BaGa$_{2}$H$_{2}$ (space group P$\bar{3}$m1), F-on-H substitution, substituted fraction x = 1/12 | SevenNet-0 (machine-learned potential) (remark: doubtful: it relaxed to a cell whose proportions differ from the given one's by over 8%) | substitution energy E$_{sub}$ -3.78 eV
Hf$_{2}$TiSe$_{6}$ (space group P$\bar{3}$m1), Sc-on-Ti substitution, substituted fraction x = 1/4 | PBE+D3(BJ) | substitution energy E$_{sub}$ -0.84 eV
TaSi3C2Ge2 (space group Cm), Al substituting for Si (site 1 of 3), 1 in 9 | MACE-MPA-0 (machine-learned potential) | substitution energy E$_{sub}$ 0.01 eV
Hf$_{2}$ZrSe$_{6}$ (space group P$\bar{3}$m1), S-on-Se substitution (site 2 of 3), substituted fraction x = 1/24 | DFT-PBE (remark: doubtful: it includes the strain energy of another functional's geometry) | substitution energy E$_{sub}$ -0.36 eV
tetradymite-type Sb2SeTe2 (space group R-3m), Bi substituting for Te, 1 in 14 | PBE+D3(BJ) (remark: doubtful) | substitution energy E$_{sub}$ 0.65 eV
Sc$_{3}$B$_{5}$As$_{8}$ (space group Pm), Se-on-As substitution (site 8 of 8), substituted fraction x = 1/16 | DFT-PBE (remark: doubtful: it includes the strain energy of another functional's geometry) | substitution energy E$_{sub}$ -0.64 eV
PtHg2 (space group P4/mmm), Ni substituting for Pt, 1 in 8 | DFT-PBEsol | substitution energy E$_{sub}$ 0.35 eV
ordered W$_{0.5}$Mo$_{0.5}$N (space group P6$_{3}$/mmc), Mn-on-W substitution, substituted fraction x = 1/8 | PET-OMat-S (machine-learned potential) | substitution energy E$_{sub}$ -0.44 eV